* low-density non-crystalline InGaZnO4 (mass density 5.24 g/cm³), In atom (bonded to 5 O; 2.64 Å from the defect) at interstitial H (charge -1; as a hydroxyl; nearest metals In at 2.6 Å, In at 2.6 Å, Ga at 2.7 Å, Ga at 2.8 Å and In at 2.8 Å): r²SCAN (remark: not checked against measurements; a learned potential made the glass; metals trap two of the electrons, and in HSE06 such forms are almost never as stable as charge +1; without the cell's charged background, about 0.2 eV higher per unit of positive charge; with the core hole its sign may differ) ΔE_B(In 1s, initial state) with respect to the pristine-film In average 0.27 eV, initial-state chemical shift of the In 1s XPS binding energy from the same atom's defect-free value -0.06 eV